Ho3Ir [Pnma] was studied in r2SCAN, where its average Bader charge of Ho equals 0.97 e and its average Bader charge of Ir equals -2.90 e.

Within r2SCAN+rVV10, NaPbAs [P63mc] is found to have a hole effective mass mh* in the (001) plane of 0.47 m_0 and a hole effective mass along [001] of 0.23 m_0.

CuSeO4 [C2221] was studied in r2SCAN, where its elastic constant C11 equals 29.6 GPa, its elastic constant C12 equals 22.6 GPa, its elastic constant C13 equals 15.0 GPa, its elastic constant C22 equals 61.2 GPa, its elastic constant C23 equals 15.4 GPa and its elastic constant C33 equals 58.8 GPa.

BaGaAl [C2] was studied in r2SCAN, where its ε2 at 3 eV excluding the intraband (Drude) term equals 15 and its ε2 at 5 eV excluding the intraband (Drude) term equals 4.9.